DFT results

HSE06 gives Ge dangling bond with two Ge and one O back bonds near the Ge(001)/Al<sub>2</sub>O<sub>3</sub> interface (0.2 Å into the Ge from interface 2, the lower (001) face of Ge against Al2O3) (remark: one site in one model; this method failed its lab check on Si and SiC) an E<sub>t</sub> − E<sub>v</sub> (+1/-1), Ge of 0.25 eV.
rev-vdW-DF2 + harmonic transition-state theory predicts that inward diffusion of O at the Ni-terminated δ-Ni2Si(100) surface (axes b < a < c, the most weakly bound atom of an adsorbed layer of 5.7 O atoms/nm² (3 per cell), with the others left on the surface, from its most stable site up to 2.15 Å deep to that 2.15 to 4.3 Å deep) (remark: not checked against measurements; a whole plane shifted sideways, so it may depend on the slab's size) has a log₁₀[k(200 °C)/s⁻¹] of -10.1, a log₁₀[k(300 °C)/s⁻¹] of -6.1 and a log₁₀[k(400 °C)/s⁻¹] of -3.2.
optB88-vdW//rev-vdW-DF2 predicts that ring scission on Cu(111) (*cyclo[CH<sub>2</sub>CHCHCHCHCH] → *CH<sub>2</sub>CHCHCHCHCH) (remark: the same calculation in rev-vdW-DF2 missed its lab check) has an energy barrier for the surface reaction from the adsorbed initial state of 1.84 eV.
transition-state theory on optB88-vdW//r2SCAN+rVV10 predicts that the reaction [C2H5O]* + MoO2Cl2 → Cl* + [C2H5O]MoO2Cl at a full inhibitor layer of ethanol (bound by EtOH + OH* → C2H5O* + H2O; 3.4 per nm²), less one molecule per cell, on amorphous SiO<sub>2</sub> film surface with an areal OH density of 4.1/nm² (1.45 nm² cell, gas at 10 Pa) (remark: not checked against measurements; one patch of a glass that a learned potential made; the slab has a lower form; with estimated vibrations) has a lg(k/s⁻¹) for the reaction starting from the adsorbed state, 400 °C of 3.8.
LAK on r2SCAN geometries predicts that an O atom (bonded to 2 In and 1 Zn; to 3 In without the defect; 3.55 Å from the defect) at interstitial H (charge -1; as a hydroxyl; nearest metals In at 2.4 Å, In at 2.5 Å, In at 2.6 Å, In at 2.7 Å and In at 2.9 Å) in a-In–Ga–Zn–O with cation ratio In:Ga:Zn = 10:1:1 (remark: such values missed their lab check; a learned potential made the glass; the structure isn't a minimum in HSE06; it may ionize in a larger cell; metals trap two of the electrons, and in HSE06 such forms are almost never as stable as charge +1; includes a lasting rearrangement of the glass) has a ¹⁷O quadrupole coupling C_Q (eQV_zz/h) of 4.39 MHz.
r2SCAN ΔSCF gives an O atom (neighbours In at 2.07 Å (which has 6 O), In at 2.07 Å (6 O), In at 2.15 Å (6 O)) in amorphous ternary oxide containing indium and zinc in a mole ratio of 5 to 1 (defect-free, quenched sample 2) (remark: not checked against measurements; a learned potential made the glass) a core-electron binding energy shift ΔCEBE of O 1s from the O mean in the defect-free film of -0.22 eV.
PBEsol + Boltzmann transport with a constant mean free path predicts that rhombohedral B<sub>13</sub>C<sub>2</sub> (r2SCAN structure) (remark: the same calculation in r2SCAN missed its lab check) has an initial slope dρ_H/dB of the ordinary Hall resistivity for B ∥ a at 295 K (negative if electron-like) of 0.986 ×10⁻¹⁰ m³/C, an ordinary Hall resistivity per unit field ρ<sub>H</sub>/B at 295 K for weak B along c (negative for electron-like conduction) of 1.66 ×10⁻¹⁰ m³/C and an ordinary Hall effect (OHE) coefficient averaged over orientations at 295 K (weak field, negative for electrons) of 1.21 ×10⁻¹⁰ m³/C.
HSE06 gives a N interstitial defect (N<sub>i</sub>) in monoclinic HfO<sub>2</sub> [#14] (charge +2, spin 1/2, about C1 symmetry, nucleus: Hf with 7 O at 2.02 to 2.24 Å and 1 N at 2.59 Å, 2.59 Å from the atom with the most spin) a Voronoi spin population of the atom of 0.001 electrons and a d contribution to the site's PAW-sphere spin magnetisation of -0.001 electrons.
HSE06 predicts that a Zr-site vacancy (V<sub>Zr</sub>) in ordered Hf<sub>0.5</sub>Zr<sub>0.5</sub>O<sub>2</sub> [#7] (net spin 1 μB at charge -1 and 0 μB at charge -2) (remark: such values missed their lab check) has a luminescence band width at 0 K for capture of an electron by the defect with charge -1 of 0.62 eV.
PBEsol gives GaN [#186] (wurtzite structure, in shear on (10-10) along [-12-10], other stresses relaxed) (remark: the same calculation in r2SCAN missed its lab check) an ideal shear strength (first maximum of the true stress) of 19.2 GPa.
rev-vdW-DF2 predicts that the elementary step BH<sub>2</sub>Cl* + * → BH<sub>2</sub>* + Cl* on Mo(321) (remark: not checked against measurements) has a reaction energy E<sub>rxn</sub>, non-interacting separate adsorbates of -1.55 eV.
ωB97M-V without VV10//ωB97X-D3(BJ) predicts that gaseous SbH2 (name: antimony dihydride) has a dipole moment μ of 0.27 D.
HSE06 on r2SCAN+rVV10 geometries gives Si-substituted Pca2₁ HfO<sub>2</sub>, 6.25% of cation sites ((111) film at -1% biaxial strain, one quasi-random Hf30Si2O64 cell, uniform polarization reversal with the polar and spacer layers swapping roles) (remark: not checked against measurements; may be too low, as this method's own top may lie elsewhere; another path to the same state is lower) a ferroelectric switching barrier of 13.3 meV per formula unit.
TASK gives interstitial O near the a-HfO<sub>2</sub>/a-InGaZnO<sub>4</sub> interface (1.8 Å into the amorphous HfO2 from interface 1, bonded to 3 Hf at charge +2, bonded to 1 Ga + 2 Hf + 1 In at charge -2) (remark: one site in one model; a metastable level in HSE06; the defect moves or rebonds away from this site; its depth differs with its charge; the same calculation in HSE06 missed its lab check) a -1/-2 trap level above the valence band edge of amorphous InGaZnO<sub>4</sub> of 0.30 eV.
LAK with a full core hole on r2SCAN geometries gives an O atom (neighbours Ga at 1.88 Å (which has 4 O), In at 2.05 Å (5 O), In at 2.06 Å (5 O); 2.43 Å from the defect) at an O vacancy (charge 0; the missing O was bonded to 3 In and 1 Zn; nearest metals Zn at 1.8 Å, In at 2.1 Å, In at 2.6 Å, In at 2.7 Å and Ga at 3.1 Å) in a-In–Ga–Zn–O with cation ratio In:Ga:Zn = 4:2:3 (remark: such values missed their lab check; a learned potential made the glass) a ΔE<sub>onset</sub> (O K-edge XAS, relative to the same atom without the defect) of -0.30 eV and a shift in the center of gravity of the O K-edge absorption relative to the same atom without the defect of 0.18 eV.
transition-state theory on r2SCAN+rVV10 (no better than guessing on published processes) predicts that the initial uptake of tricarbonyl(trimethylenemethane)ruthenium after the inhibitor 3-hexyne (100 Pa; a layer with a one-molecule gap in each cell wherever it stays) on bare W(110) as against amorphous SiO<sub>2</sub> with 4.1 × 10¹⁴ OH/cm² (precursor at 10 Pa) (remark: this method missed its lab check on sticking probabilities; first steps on ideal surfaces, not a film's selectivity; one patch of a glass that a learned potential made; the reference surface relaxed to a lower form; the slab has a lower form; this approach missed its lab check on selectivity; uptake on W(110) is rough) has a log10 uptake rate on W(110) minus log10 uptake rate on SiO<sub>2</sub> at 150 °C of 6.0.